Computed values

AlNiAgMg (F-43m); HSE06; formation energy per atom: -0.24 eV/atom
Ti2GeSSe5 (P3m1); rVV10; formation energy per atom: -0.78 eV/atom
Ge2SnN4 (R3m); PBEsol (remark: doubtful: two programs disagree under PBEsol); formation energy per atom: 0.02 eV/atom
V2ZrScP2 (I4mm); OFR2; formation energy per atom: -1.15 eV/atom
TaScY (I4mm); RPA@r²SCAN (remark: doubtful: it includes the strain energy of another functional's geometry); formation energy per atom: 0.28 eV/atom
CuAu4 (I4/mmm); r²SCAN; formation energy per atom: -0.03 eV/atom
Fe7Mn (Fm-3m); LDA (remark: doubtful); formation energy per atom: -0.09 eV/atom
La4Y2O9 (P-3m1); LDA (remark: doubtful: it includes the strain energy of another functional's geometry); formation energy per atom: -3.82 eV/atom